DFT results

| formula | space group | system | functional | remark | result | expt. |
|---|---|---|---|---|---|---|
| Li5NCl2 | R-3m | Si substituting for N, 1 in 4 | GGA-PBEsol | doubtful: the moment doesn't fit the electron count, so bands are partly filled on this k-mesh | net magnetic moment of the simulation cell (spin only) 0.560 Bohr magnetons; maximum local spin moment 0.122 Bohr magnetons | - |
| InNaS2(11-20) surface | No. 166 | 7.6 Å film | GGA-PBE | doubtful: it includes the strain energy of another functional's geometry | surface energy 0.39 J/m2 | - |
| HgCd3Cl5Br3 | No. 8 | isolated sheet, 1 layer | PBEsol+D3(BJ) | - | ionization potential (IP) 7.39 eV | - |
| titanium disilicide (TiSi2) | - | (001) slab, about 7 Å thick, with Al for the outermost Si | GGA-PBE | - | work function Φ 4.44 eV | - |
| YNi2B2C | I4/mmm | neutral B interstitial, 30-atom cell | GGA-PBEsol | - | DOS near EF (about ±0.4 eV) 0.406 states/eV per atom | - |
| ordered SnS1.5Te0.5 | No. 44 | - | PET-MAD-S 1.6 (machine-learned potential) | - | enthalpy of formation -0.39 eV per atom | - |
| SbBr3 | C2/m | sheet, 1 layer | PBE+D3(BJ) | - | ionization potential (IP) 6.68 eV | - |
| CdTh2 | No. 140 | - | LDA | - | DOS near EF (about ±0.4 eV) 1.208 states/eV per atom | - |
| Li2F(11-20) surface | No. 164 | 7.2 Å film | r²SCAN | doubtful: it includes the strain energy of another functional's geometry | surface energy 0.50 J/m2 | - |
| Na6AsPS4Se4 | P1 | - | vdW-DF2 | - | alloy formation enthalpy from the P21 parent compounds Na3PS2Se2 and Na3AsS2Se2 0.395 meV/atom | - |
| ordered Mg0.5Zn0.5O | No. 156 | La_Mg (site 2 of 2), 25% La | GGA-PBE | - | cell length a 3.349 angstrom; cell length c 10.95 angstrom; average bond length at the dopant site (4 nearest neighbors) 2.375 angstrom; change in cell volume per atom 8.415 % | - |
| GaInO3 | No. 148 | - | PBE0@PBE | - | calculated band gap 3.64 eV | GaInO3 (β-Ga2O3 type, C2/m): band gap = 3.3 eV (approximate) |